Hf₅Zr₂C₃N₄ (space group Cm) was studied in HISS, where its N(E) within ~0.4 eV of E_F equals 0.185 states/eV per atom. CdSn₄Se₅ (space group I4/m) was studied in r²SCAN, where its volume equals 27 Å³ per atom. Within r2SCAN+rVV10, Ba₂TiO₄ (space group P2₁/c) is found to have a calculated widest band gap in the vicinity of the Fermi level of 4.761 eV and a calculated energy separation between the highest filled and lowest empty states of 4.761 eV. ordered In₀.₅Ga₀.₅Al₅N₅As (space group P1) was studied in TM, where its N(E) within ~0.4 eV of E_F equals 0.039 states/eV per atom. Within GGA-PBEsol, ordered AgSn₀.₅Ge₀.₅Te₂ (space group Fmm2) is found to have a N(E) within ~0.4 eV of E_F of 0.223 states/eV per atom. ordered Ba₀.₅Sr₀.₅As₂F₈ (space group C2/m) was studied in vdW-DF-cx (remark: doubtful: it includes the strain energy of another functional's geometry), where its formation energy from the elements equals -2.6 eV per atom. Within GGA-PBEsol, a (11-20)-oriented surface of RaSb₂O₆ (space group P-31m) (8.0 Å film) is found to have a surface energy σ of 1.1 J m-2. A neutral vacant Ir site (VIr) (site 3 of 4) in ZrTa₃Ir₄Si₄ (space group Pm) (24-atom cell) was studied in GGA-PBEsol, where its N(E) within ~0.4 eV of E_F equals 0.443 states/eV per atom.